Simulation summary

At the PBEsol ΔSCF on HSE06 geometries level, a Si atom (bonded to 4 C at 1.80 to 1.87 Å; bonded to the added C; 3.5 Å into the 4H-SiC from the interface at the C face (000-1) of 4H-SiC) at interstitial C (charge +1; spin moment 1 μB; 5.3 Å into the 4H-SiC from the interface at the C face (000-1) of 4H-SiC) in a stack of 4H-SiC with SiO₂ films on its polar faces (remark: atoms' shifts narrowly missed their lab check; one small model of the interface; the frozen core made Si's shifts 12% too large in test molecules) shows an initial-state Si 2p binding energy shift relative to the same atom in the defect-free structure of 0.31 eV and a contribution of final-state screening to the silicon 2p XPS shift compared with the same atom without the defect of -0.05 eV. At the HSE06 ΔSCF on r2SCAN+rVV10 geometries level, a surface O atom (bonded to Hf, and to Hf of the adsorbate; accepting an H bond from O; 0.1 Å above the adsorbate-free surface's top heavy atom) beside the adsorbed product of the step O-H* + Hf(MeCp)2Me(OMe) → O-Hf(MeCp)2(OMe)* + CH4 on hydroxylated monoclinic HfO2(-111), with 2.3 terminal OH and 2.3 bridging OH per nm² (coverage 0.76 per nm²) (remark: its lab check passed, but had no case like this; the product may have lower forms) shows an O 1s binding energy (referenced to the vacuum level of the adsorbate-free surface, calibrated to one measured line) of 534.70 eV and a ΔEB(O 1s) relative to the substrate line of -0.50 eV. According to optB88-vdW//r2SCAN+rVV10, the reaction Mo(CO)6 → Mo(CO)5* + CO* at a full inhibitor layer of hexanethiol (bound by HexSH → C6H13S* + ½ H2; 6.1 per nm²), less one molecule per cell, on bare W(110) (1.48 nm² cell) (remark: not checked against measurements; the reference layer relaxed to a lower form) has a reaction energy with the products still adsorbed, referenced to the separated reactants of -0.51 eV. According to ωB97M-V/C-PCM//B3LYP-D4, the aqueous cleavage of the Ge-Si bond of Ge(SiH3)(OH)2-SiH3 (a cluster model of SiGe) by water (3 further explicit waters, in pure water, associative path) (remark: this method missed its lab check; in ωB97M-V/SMD it lies below a neighboring minimum, so is no barrier from that side) has a free energy of activation from the separated reactants to the first transition state at 25 °C (Ge–O bond formation with 2 hydrogen transfers) of 99.9 kJ/mol and a G(TS3, 2 H transfers) − ΣG(isolated reactants) at 25 °C of 153.0 kJ/mol. At the r2SCAN+rVV10 level, the removal of one surface atom as AlI3(g) on initially bare Al(110), after adsorbing 6.7 I per nm² (0.90 nm² cell) (remark: not checked against measurements; an upper bound) shows an energy of removal at the most favourable site found, using surface ligands where any are needed of 1.92 eV. According to RPBE//r2SCAN+rVV10, the reaction SiHCl3(g) → SiHCl2* + Cl* (dissociative adsorption) at the two atoms of one dimer (bare Si and bare Si) on hydrogen-covered Si₀.₂₅Ge₀.₇₅ (001) surface with 2×1 periodicity, apart from the reaction site, with in-plane lattice constrained to silicon (ε = −3.0%) (2.36 nm² cell) (remark: r2SCAN+rVV10 missed its lab check on barriers; a barrierless path may exist; one random arrangement of the alloy) has a ΔE‡ (from the adsorbed state) of 0.16 eV, a relative energy of the transition state (zero = separated reactants) of 0.49 eV, an activation energy of the reverse reaction of 1.97 eV and an overall energy barrier (largest rise from any state to a later one) of 0.49 eV. At the PBEsol on HSE06 geometries level, C on O's site in MgO (space group Fm-3m) (charge 0, spin 1, about D3d symmetry) (remark: such values missed their lab check; not corrected for spin contamination) shows a spin-spin dipolar zero-field splitting parameter D of 18210 MHz and a magnitude of the transverse zero-field splitting from dipolar spin-spin coupling alone of 0.00 MHz. According to rev-vdW-DF2, the reaction Ru(acac)3* + H* → Ru(acac)2* + Hacac* on Ru(0001) (Hacac: acetylacetone (enol), acac: acetylacetonate) (remark: this method missed its lab check; an adsorbed state has a lower form, perhaps behind a barrier; only an estimate, as no saddle converged) has an activation barrier with respect to the separately adsorbed reactants of 0.97 eV. At the HSE06-D3(BJ) on r2SCAN+rVV10 geometries level, a bilayer of MoSSe (S-Mo-Se from the bottom) on MoSSe (Se-Mo-S from the bottom) sliding from AbA BcB to AbA CaC stacking (sites lettered from the bottom, anions in capitals) (remark: not checked against measurements) shows a change in the potential step ΔV = V(vacuum above) − V(vacuum below) of 121.3 mV and a reversible 2D polarisation P⊥ (half the absolute change in perpendicular dipole moment per unit area) of 0.537 pC/m. At the rev-vdW-DF2 level, O_Rh in RhSi(011) (structure type MnP, Si termination, depth 0.5 Å) (axes b < a < c, O relaxes off the site) shows an O height above the topmost atoms of the clean surface of 0.96 Å, an O displacement from the ideal lattice site of 1.65 Å, an O–Si nearest-neighbour distance of 1.72 Å, a q_Bader(O) of -1.55 e and a maximum displacement of the host atoms of 1.04 Å. At the HSE06 level, the point defect Hf(Zr) in t-zirconium(IV) oxide shows a lowest stable charge state q of 0.00 e. At the PBEsol level, tetragonal (P42/nmc) ZrO2 with Lu on 6.25% of the cation sites and compensating vacancies on 1.56% of the O sites (stress-free, one quasi-random Zr30Lu2O63 cell) (remark: not checked against measurements) shows a direction-averaged optical permittivity of 5.51. According to DD-r2SCAN, Hᵢ–Hᵢ in sinoite (disilicon dinitride oxide) (in its lowest form at each charge) (remark: the pair may not be bound; not checked against measurements) has a lowest diagonal component of the elastic dipole tensor in its principal axes, for charge state +2 and a Fermi level at the valence band edge (positive if it swells the crystal) of -6.1 eV, a middle eigenvalue of the elastic dipole tensor, charge state +2, EF at the valence band maximum (positive for lattice expansion) of -5.6 eV and a largest principal value of the elastic dipole tensor in charge state +2 with the Fermi level at the VBM (positive for lattice expansion) of -3.9 eV. At the rev-vdW-DF2 level, SiHF₂ adsorbed on the Ni/Si termination of NiSi(111) shows a shortest Si_ads–Si_surf distance of 2.35 Å, a F–Si bond length in the adsorbate of 1.61 Å and a Si–H bond length in the adsorbate of 1.49 Å. According to HSE06 on r2SCAN geometries, an O atom (bonded to 3 In and 1 Ga; 3.69 Å from the defect) at an O vacancy holding one H (charge +1; as H on metal; the missing O was bonded to 1 In and 2 Zn; nearest metals Zn at 1.8 Å, In at 2.2 Å, Zn at 2.3 Å, In at 2.8 Å and Ga at 3.1 Å) in amorphous phase of InGaZnO₄ (270 K/ps quench) (remark: such values missed their lab check; a learned potential made the glass; includes a lasting rearrangement of the glass) has a C_Q(¹⁷O) of 2.22 MHz. According to r2SCAN+rVV10, AlN (wurtzite), Be content 25% and Ge content 25% of cation sites (stress-free, one quasi-random Al24Be12Ge12N48 cell) has a (Z*11 + Z*22)/2 of Al, mean, with axis 3 along c of 2.58 e, a mean Z*zz of Al (z ∥ c) of 2.71 e, a (Z*11 + Z*22)/2 of Be, mean, with axis 3 along c of 1.80 e, a mean Z*zz of Be (z ∥ c) of 1.86 e, a (Z*11 + Z*22)/2 of Ge, mean, with axis 3 along c of 3.02 e and a mean Z*zz of Ge (z ∥ c) of 3.26 e. At the optB88-vdW//rev-vdW-DF2 level, the dissociation of adsorbed SiHF₃ into adsorbed SiF₃ and H on Mo(321) (remark: the same calculation in rev-vdW-DF2 missed its lab check; the path may rise further; it probably has a faster way to split; only an estimate, as no saddle converged) shows a forward barrier Ea,fwd, referenced to the adsorbed reactant of 0.23 eV and an apparent activation barrier, referenced to the gas-phase reactant of -0.20 eV. According to r2SCAN, O vacancy with added N near the amorphous HfO₂/amorphous In₃GaZn₂O₈ interface (0.5 Å into the amorphous In3GaZn2O8 from interface 2) (remark: one site in one model; the glass itself may hold the carrier; includes a wider rearrangement of the stack; the same calculation in HSE06 missed its lab check) has a Fermi level above the amorphous In₃GaZn₂O₈ VBM at which charge states +3 and +2 have equal formation energy of 0.29 eV and a Fermi level above the amorphous In₃GaZn₂O₈ VBM at which charge states +2 and +1 have equal formation energy of 0.37 eV. At the r2SCAN+rVV10 level, tetragonal (P42/nmc) ZrO₂ doped with 6.25 at.% Ti (cation basis) (clamped to the polar phase's (001) plane at +1% biaxial strain, in its own lowest orientation, one quasi-random Zr30Ti2O64 cell) (remark: the tetragonal cell is distorted, and is tetragonal only on average) shows an effective coordination of Ti atoms of 4.4, an average length of bonds to Ti of 1.898 Å, an effective coordination of Zr atoms of 6.2, an average length of bonds to Zr of 2.135 Å, an effective coordination of O atoms of 3.0 and an average length of bonds to O of 2.118 Å. At the r2SCAN ΔSCF on r2SCAN+rVV10 geometries level, a C atom (bonded to 3 H and C; one of 2 alike) of intact adsorbed AlMe2(OiPr) on hydroxylated α-quartz SiO₂(0001) (9.7 geminal OH/nm²) (coverage 0.70 per nm²) (remark: its lab check passed, but had no case like this) shows a C 1s binding energy (referenced to the vacuum level of the adsorbate-free surface, calibrated to one measured line) of 289.83 eV. At the ωB97M-V/SMD//B3LYP-D4 with 12 explicit outer waters level, CdCl₂(OH)(H₂O)₂⁻ (aq) (trigonal bipyramidal, singlet) shows an intrinsic atomic orbital charge summed over the explicit outer waters of -0.29 e. At the r2SCAN level, polar o-HfO₂ with 6.25% of the cations replaced by La and 1.56% of the O sites left vacant as compensation (stress-free, one quasi-random Hf30La2O63 cell, uniform polarization reversal with the polar and spacer layers swapping roles) (remark: the same calculation in r2SCAN+rVV10 missed its lab check; another path to the same state is lower; real films switch at far lower fields) shows an Ec (intrinsic, max. path slope, forward) of 11.5 MV/cm and an ideal coercive field from the steepest point of the switching energy profile, backward of 8.4 MV/cm. At the ωB97X-D3(BJ) level, the gas-phase reaction Si(CH3)2(N(CH3)2)2 + HOSiH2OSiH2OH → Si(CH3)2(N(CH3)2)(OSiH2OSiH2OH) + HN(CH3)2 (second reactant: a molecular model of a pair of neighbouring silanols; surface modeled: silica) shows a length of the newly formed Si–O bond in the first product of 1.64 Å, a Mayer bond order of the first product's new silicon–oxygen bond of 1.11, a q(Si) at the reaction center of product 1 (Hirshfeld) of 0.48 e, a length of the newly formed H–N bond in the second product of 1.01 Å and a Mayer bond order between the newly bonded H and N atoms in the second product of 0.98. At the r2SCAN+rVV10 level, the reaction CH3(g) + H* → CH4(g) (abstraction by a radical) at a surface Ga atom on H-covered GaN(0001) (H on three top atoms in four, 1.05 nm² cell) shows a net Bader charge of the reacting Ga atom at the saddle point of 1.48 e, a net Bader charge of the reacting H atom at the saddle point of -0.16 e and a net Bader charge of the reacting C atom at the saddle point of -0.37 e.